Calculated properties

## the reaction HCOOH* → CHOH* + O* on Ru(0001) precovered with 5.9 O per nm², 1.02 nm² cell
harmonic transition-state theory on rev-vdW-DF2 results
remark: this method missed its lab check on clean surfaces' barriers; the barrier may be too high, as the path starts above the reactants' lowest state; any barrier to entering the layer is left out
log10(sr) at 300 °C, with sr the reactive sticking coefficient without blocking by the layer: -6.4

## splitting of chemisorbed HCl into chlorine and hydrogen adatoms on Mo(321) pre-covered by chlorine at 7.2 atoms/nm², 1.11 nm² surface supercell
harmonic transition-state theory on optB88-vdW//rev-vdW-DF2 results
remark: the same calculation in rev-vdW-DF2 missed its lab check on clean surfaces' barriers; the saddle has no imaginary mode on a rigid slab; any barrier to entering the layer is left out; the saddle is mainly another motion than the bond's breaking
log10(sr) at 300 °C, with sr the reactive sticking coefficient without blocking by the layer: -0.2